Computed values

PBEsol predicts that the yttrium gallium aluminum nitride YGaAl₂N₄ in P-42m, tetragonal (uniaxial [001] strain of +1%, laterally clamped) has a hole effective mass (harmonic mean over directions) of 1.553 mₑ, an E_strain of 0.786 meV atom⁻¹ and an applied uniaxial stress (σ > 0 for tension) of 2.209 GPa.